Simulation summary

Crystal; measured; Method; net spin moment [μ_B/atom]
rhombohedral BiFeO₃; BiFeO3 (perovskite): saturation moment per atom = 0.01 μB (in a saturating field, 5 K, weak ferromagnetism of canted antiferromagnet, epitaxial film, SQUID magnetometry); r²SCAN+U; 0.0